DFT results

| crystal | symmetry | method | remark | magnetic moment per atom [μB/atom] |
|---|---|---|---|---|
| tetragonal Cu4CeSi3 | P4/mmm | r2SCAN | the magnetic order is undecided | 0.1 |
| cubic HfCu4Te4 | P-43m | r2SCAN | - | 0.0 |